Calculated properties

Sn7C [#215] (shear strain of +4.5% between the [001] and [110] directions) was studied in optB88-vdW, where its electronic DOS in a window of about ±0.2 eV centered on the Fermi energy equals 0.402 states/eV per atom, its total energy per atom referenced to zero strain equals 3.487 meV/atom and its τ_shear equals 0.791 GPa.
Within r²SCAN+SOC, ordered Ta2.5Nb0.5Rh [#115] is found to have an electronic DOS in a window of about ±0.2 eV centered on the Fermi energy of 0.479 states/eV per atom.